First-principles data

adsorbed Ta(CH₃)₃Cl₂ splitting into adsorbed Ta(CH₃)₂Cl₂ and adsorbed CH₃ on the Al-terminated (110) facet of Al₃Ta, precovered with 3.6 CH₃CH(CH₂)CH₃ nm⁻² (simulation cell of 1.4 nm² in the surface plane) was studied in rev-vdW-DF2 (remark: DFT didn't follow the whole path), where its length of the breaking Ta-C bond in the transition state equals 2.87 Å, its abs(ν_imag) at the TS, rigid slab equals 53 cm⁻¹, its q_Bader(ads) at the TS equals -0.35 e and its zero-point vibrational energy correction to the forward reaction barrier equals -0.02 eV.